## BaEuGe4P4 (P42mc, No. 105)
PBE+U results
lattice constant a: 7.601 Å
lattice constant c: 8.467 Å